Computed values

1. O vacancy with added N near the amorphous Al<sub>2</sub>O<sub>3</sub>/amorphous InGaZnO<sub>4</sub> interface, 6.6 Å into the amorphous InGaZnO4 from interface 2: HISS (remark: one site in one model; a metastable level in HSE06; includes a wider rearrangement of the stack; the same calculation in HSE06 missed its lab check) trap energy E<sub>T</sub> − E<sub>V</sub> for the 0/-1 transition, with respect to the a-InGaZnO<sub>4</sub> valence band 1.31 eV
2. O vacancy with added S near the amorphous SiO<sub>2</sub>/amorphous InGaZnO<sub>4</sub> interface, 0.8 Å into the amorphous InGaZnO4 from interface 1: HSE06 (remark: one site in one model; one charge is only metastable; the passivant doesn't stay bonded at the defect; includes a wider rearrangement of the stack; an unsure charge correction; its depth differs with its charge; this method missed its lab check) trap energy E<sub>T</sub> − E<sub>V</sub> for the +6/+5 transition, with respect to the a-InGaZnO<sub>4</sub> valence band 4.39 eV
3. defect complex of C_O and H near the interface of amorphous HfO<sub>2</sub> on amorphous InGaZnO<sub>4</sub>, 1.0 Å into the amorphous InGaZnO4 from interface 2: r2SCAN (remark: one site in one model; the glass itself may hold the carrier; the passivant doesn't stay bonded at the defect; includes a wider rearrangement of the stack; an unsure charge correction; the same calculation in HSE06 missed its lab check) trap energy E<sub>T</sub> − E<sub>V</sub> for the +7/+5 transition, with respect to the a-InGaZnO<sub>4</sub> valence band 1.34 eV